First-principles data

* K₂Au₂GeSe₄, slab model of the (010) surface, ≈10-Å-thick layer, indices in the ordered crystal's lattice basis: HSE06@PBE calculated band gap 2.25 eV
* Ge₅SiN₈ (space group F-43m), neutral vacancy on the N sublattice (next to 3 Ge and 1 Si), cell size N_atoms = 28: PBE+D3(BJ) calculated max. energy gap near E_F 0.349 eV, calculated energy gap between occupied and unoccupied states 0.000 eV
* GaAl₂(100) slab (space group C2/m), 14.0 Å slab: LDA work function 4.12 eV
* SnSi₂ (space group P3m1), neutral vacancy on the Si sublattice (next to 1 Si and 3 Sn), 24-atom host supercell, Si-rich regime: PBE (remark: doubtful) defect formation enthalpy ΔH_f 1.48 eV
* LiAg₂Al (space group Fm-3m), neutral vacancy on the Al sublattice, cell size N_atoms = 32: r²SCAN (remark: doubtful) average DOS within approximately ±0.4 eV of the Fermi level 0.259 states/eV per atom
* TiCrSe₂(11-20) slab (space group P-3m1), 3.6 Å slab: LDA (remark: doubtful: it includes the strain energy of another functional's geometry) surface energy per unit area 0.67 J/m2
* RbHgF₃ (space group Pm-3m): PBE modulus of rigidity (Hill average) 14.55 GPa, polycrystalline Young's modulus (Hill) 39.81 GPa, C11 85.20 GPa, C12 32.66 GPa, C44 9.58 GPa, Voigt-Reuss-Hill Poisson ratio ν_VRH 0.368
* WMoSe4 (space group C2/m): PBE+D3(BJ) ΔH_f -0.62 eV atom⁻¹
* InGa₅As₆(010) slab (space group Cm), 12.2 Å slab: PBEsol ionization potential (IP) 4.94 eV
* Ru3IrNi2Al6 (space group P4mm), neutral Al-on-Ni antisite (site 2 of 2), 24-atom cell, from the pure elements: PET-OMat-S (machine-learned potential) defect formation enthalpy ΔH_f 1.19 eV
* Pb3Si5 (space group R3m), (11-20) surface, 10.7 Å film: PBE surface energy per unit area 0.58 J/m2
* Na₇Al₃O₈ (space group P-1), neutral vacancy on the Na sublattice (site 7 of 7), cell size N_atoms = 36: PBEsol total spin moment per cell 1 μ_B, largest single-site spin moment (m_max) 0.132 μ_B